First-principles data

According to r2SCAN meta-GGA, Si3Ge (P-4m2) with S on 6.25% of the Ge sites (7.5×10²⁰ cm⁻³) (ordered alloy, periodic array of neutral dopants, at the undoped r2SCAN lattice, no spin-orbit coupling) (remark: not checked against measurements; its carriers are neither clearly free nor bound) has an E$_{V}$(doped) − E$_{V}$(undoped) with the host cores aligned of -0.108 eV, a Bloch character retained by the valence band edge of 95 % and a VBM weight on S of 1.8 %. At the TASK on r2SCAN geometries level, BAs (F-43m) with Ge replacing 1.56% of the As atoms (5.7×10²⁰ cm⁻³) (periodic array of neutral dopants, at the undoped r2SCAN lattice, no spin-orbit coupling) (remark: not checked against measurements) shows an E$_{V}$(doped) − E$_{V}$(undoped) with the host cores aligned of 0.094 eV, a Bloch character retained by the valence band edge of 97 %, a VBM weight on Ge of 2.8 %, an E$_{C}$(doped) − E$_{C}$(undoped) with the host cores aligned of 0.038 eV, a remaining spectral weight at the bottom of the conduction band of 99 % and a CBM weight on Ge of 0.5 %. At the r2SCAN meta-GGA level, bromine-doped R3m InGaZnO$_{4}$ with a dopant concentration of 1.4×10²¹ cm⁻³ (2.78% of the oxygen sites) (crystal with Ga and Zn in separate layers, periodic array of neutral dopants, site beside 1 Ga and 3 Zn, at the undoped r2SCAN lattice, site symmetry m, no spin-orbit coupling) (remark: not checked against measurements) shows an E$_{V}$(doped) − E$_{V}$(undoped) with the host cores aligned of -0.164 eV, a Bloch character retained by the valence band edge of 83 %, a VBM weight on Br of 3.4 %, an E$_{C}$(doped) − E$_{C}$(undoped) with the host cores aligned of -0.016 eV, a remaining spectral weight at the bottom of the conduction band of 97 % and a CBM weight on Br of 0.8 %. According to TASK on r2SCAN geometries, AlN (space group P63mc) doped with 1.3×10²¹ cm⁻³ In (2.78% of the Al sublattice) (periodic array of neutral dopants, at the undoped r2SCAN lattice, no spin-orbit coupling) (remark: not checked against measurements) has an E$_{V}$(doped) − E$_{V}$(undoped) with the host cores aligned of 0.014 eV, a Bloch character retained by the valence band edge of 93 %, a VBM weight on In of 2.0 %, an E$_{C}$(doped) − E$_{C}$(undoped) with the host cores aligned of -0.325 eV, a remaining spectral weight at the bottom of the conduction band of 87 % and a CBM weight on In of 13 %. At the r2SCAN meta-GGA level, SiGe (space group F-43m) doped with Mg to 1.5×10²¹ cm⁻³ (6.25% substitution of Ge) (ordered alloy, periodic array of neutral dopants, at the undoped r2SCAN lattice, no spin-orbit coupling) (remark: not checked against measurements) shows an E$_{V}$(doped) − E$_{V}$(undoped) with the host cores aligned of 0.433 eV, a Bloch character retained by the valence band edge of 74 %, a VBM weight on Mg of 3.0 %, an E$_{C}$(doped) − E$_{C}$(undoped) with the host cores aligned of 0.154 eV, a remaining spectral weight at the bottom of the conduction band of 94 % and a CBM weight on Mg of 0.9 %. At the LAK on r2SCAN geometries level, AlN:O (P6_3mc, N_O = 6.7×10²⁰ cm⁻³, substitutional on 1.39% of the N sublattice) (periodic array of neutral dopants, at the undoped r2SCAN lattice, no spin-orbit coupling) (remark: not checked against measurements) shows an E$_{V}$(doped) − E$_{V}$(undoped) with the host cores aligned of -0.027 eV, a Bloch character retained by the valence band edge of 98 %, a VBM weight on O of 0.2 %, an E$_{C}$(doped) − E$_{C}$(undoped) with the host cores aligned of -0.196 eV, a remaining spectral weight at the bottom of the conduction band of 87 % and a CBM weight on O of 4.0 %. According to TASK on r2SCAN geometries, MgZnO$_{2}$ (Pmc21) with 6.25% of the O sites occupied by Cl (2.6×10²¹ cm⁻³) (ordered alloy, periodic array of neutral dopants, site beside 2 Mg and 2 Zn, at the undoped r2SCAN lattice, site symmetry m, no spin-orbit coupling) (remark: not checked against measurements; another form is close in energy, and other methods may prefer it) has an E$_{V}$(doped) − E$_{V}$(undoped) with the host cores aligned of -0.119 eV, a Bloch character retained by the valence band edge of 87 %, a VBM weight on Cl of 0.8 %, an E$_{C}$(doped) − E$_{C}$(undoped) with the host cores aligned of -0.087 eV, a remaining spectral weight at the bottom of the conduction band of 96 % and a CBM weight on Cl of 3.0 %. According to TASK on r2SCAN geometries, Si (Fd-3m) with Pb on 0.781% of the Si sites (3.9×10²⁰ cm⁻³) (periodic array of neutral dopants, at the undoped r2SCAN lattice, no spin-orbit coupling) (remark: not checked against measurements) has an E$_{V}$(doped) − E$_{V}$(undoped) with the host cores aligned of 0.041 eV, a Bloch character retained by the valence band edge of 96 %, a VBM weight on Pb of 3.3 %, an E$_{C}$(doped) − E$_{C}$(undoped) with the host cores aligned of -0.005 eV, a remaining spectral weight at the bottom of the conduction band of 98 % and a CBM weight on Pb of 1.3 %. At the r2SCAN on r2SCAN+rVV10 geometries level, γ-InSe (R3m) doped with Br on 3.12% of the Se sites (5.3×10²⁰ cm⁻³) (bulk layered crystal, periodic array of neutral dopants, site beside 3 In (in its layer's upper half, along z), at the undoped r2SCAN+rVV10 lattice, site symmetry 3m, no spin-orbit coupling) (remark: not checked against measurements; another form is close in energy, and other methods may prefer it) shows an E$_{V}$(doped) − E$_{V}$(undoped) with the host cores aligned of -0.052 eV, a Bloch character retained by the valence band edge of 98 %, a VBM weight on Br of 0.7 %, an E$_{C}$(doped) − E$_{C}$(undoped) with the host cores aligned of -0.065 eV, a remaining spectral weight at the bottom of the conduction band of 99 % and a CBM weight on Br of 1.1 %. According to LAK on r2SCAN geometries, GaP (F-43m) with O replacing 1.56% of the P atoms (3.9×10²⁰ cm⁻³) (periodic array of neutral dopants, at the undoped r2SCAN lattice, no spin-orbit coupling) (remark: not checked against measurements) has an E$_{V}$(doped) − E$_{V}$(undoped) with the host cores aligned of -0.031 eV, a Bloch character retained by the valence band edge of 96 %, a VBM weight on O of 0.4 %, an E$_{C}$(doped) − E$_{C}$(undoped) with the host cores aligned of 0.026 eV, a remaining spectral weight at the bottom of the conduction band of 97 % and a CBM weight on O of 0.1 %. At the LAK on r2SCAN geometries level, Zn2SnO4 (P4122) with Hf on 12.5% of the Sn sites (1.5×10²¹ cm⁻³) (periodic array of neutral dopants, at the undoped r2SCAN lattice, no spin-orbit coupling) (remark: not checked against measurements) shows an E$_{V}$(doped) − E$_{V}$(undoped) with the host cores aligned of -0.011 eV, a Bloch character retained by the valence band edge of 99 %, a VBM weight on Hf of 0.1 %, an E$_{C}$(doped) − E$_{C}$(undoped) with the host cores aligned of 0.147 eV, a remaining spectral weight at the bottom of the conduction band of 96 % and a CBM weight on Hf of 1.0 %. According to TASK on r2SCAN geometries, 4H-SiC (P63mc) doped with cadmium to 3.0×10²¹ cm⁻³ (6.25% of the carbon sites) (periodic array of neutral dopants, site beside 4 Si (hexagonal), at the undoped r2SCAN lattice, site symmetry 3m, no spin-orbit coupling) (remark: not checked against measurements; the structure may be peculiar to so small a cell; another form is close in energy, and other methods may prefer it) has an E$_{V}$(doped) − E$_{V}$(undoped) with the host cores aligned of -0.266 eV, a Bloch character retained by the valence band edge of 71 % and a VBM weight on Cd of 0.3 %. According to TASK on r2SCAN geometries, InSb (F-43m) with Zn replacing 1.56% of the In atoms (2.3×10²⁰ cm⁻³) (periodic array of neutral dopants, at the undoped r2SCAN+rVV10 lattice, no spin-orbit coupling) (remark: not checked against measurements) has an E$_{V}$(doped) − E$_{V}$(undoped) with the host cores aligned of 0.029 eV, a Bloch character retained by the valence band edge of 99 %, a VBM weight on Zn of 0.5 %, an E$_{C}$(doped) − E$_{C}$(undoped) with the host cores aligned of 0.027 eV, a remaining spectral weight at the bottom of the conduction band of 100 % and a CBM weight on Zn of 0.6 %. According to TASK on r2SCAN geometries, Zn$_{2}$SnO$_{4}$ (P$_{4122}$) with 3.12% F substitution for O (1.5×10²¹ cm⁻³) (periodic array of neutral dopants, site beside 3 Zn and 1 Sn, at the undoped r2SCAN lattice, site symmetry 1, no spin-orbit coupling) (remark: not checked against measurements; another form is close in energy, and other methods may prefer it) has an E$_{V}$(doped) − E$_{V}$(undoped) with the host cores aligned of -0.052 eV, a Bloch character retained by the valence band edge of 93 %, a VBM weight on F of 0.0 %, an E$_{C}$(doped) − E$_{C}$(undoped) with the host cores aligned of -0.157 eV, a remaining spectral weight at the bottom of the conduction band of 99 % and a CBM weight on F of 0.8 %. According to r2SCAN meta-GGA, InP (F-43m) with Tl replacing 1.56% of the In atoms (3.1×10²⁰ cm⁻³) (periodic array of neutral dopants, at the undoped r2SCAN+rVV10 lattice, no spin-orbit coupling) (remark: not checked against measurements) has an E$_{V}$(doped) − E$_{V}$(undoped) with the host cores aligned of 0.008 eV, a Bloch character retained by the valence band edge of 100 %, a VBM weight on Tl of 0.5 %, an E$_{C}$(doped) − E$_{C}$(undoped) with the host cores aligned of -0.024 eV, a remaining spectral weight at the bottom of the conduction band of 99 % and a CBM weight on Tl of 1.8 %. At the LAK on r2SCAN geometries level, AlP (F-43m) with Zn replacing 1.56% of the Al atoms (3.8×10²⁰ cm⁻³) (periodic array of neutral dopants, at the undoped r2SCAN lattice, no spin-orbit coupling) (remark: not checked against measurements) shows an E$_{V}$(doped) − E$_{V}$(undoped) with the host cores aligned of 0.103 eV, a Bloch character retained by the valence band edge of 79 %, a VBM weight on Zn of 4.6 %, an E$_{C}$(doped) − E$_{C}$(undoped) with the host cores aligned of 0.033 eV, a remaining spectral weight at the bottom of the conduction band of 99 % and a CBM weight on Zn of 0.5 %. At the HSE06 on r2SCAN geometries level, AlAs (space group F-43m) doped with O to 1.4×10²¹ cm⁻³ (6.25% substitution of As) (periodic array of neutral dopants, at the undoped r2SCAN lattice, site symmetry 3m, no spin-orbit coupling) (remark: not checked against measurements) shows an E$_{V}$(doped) − E$_{V}$(undoped) with the host cores aligned of -0.058 eV, a Bloch character retained by the valence band edge of 79 %, a VBM weight on O of 1.0 %, a VB edge exchange splitting (minority spin minus majority spin) of 0.027 eV, an E$_{C}$(doped) − E$_{C}$(undoped) with the host cores aligned of 0.106 eV and a remaining spectral weight at the bottom of the conduction band of 86 %. According to r2SCAN meta-GGA, GaN (space group P63mc) doped with 1.2×10²¹ cm⁻³ Mn (2.78% of the Ga sublattice) (periodic array of neutral dopants, at the undoped r2SCAN lattice, site symmetry 3m, no spin-orbit coupling) (remark: not checked against measurements) has an E$_{V}$(doped) − E$_{V}$(undoped) with the host cores aligned of -0.081 eV, a Bloch character retained by the valence band edge of 80 %, a VBM weight on Mn of 1.6 %, a VB edge exchange splitting (minority spin minus majority spin) of 0.050 eV, an E$_{C}$(doped) − E$_{C}$(undoped) with the host cores aligned of 0.052 eV and a remaining spectral weight at the bottom of the conduction band of 99 %.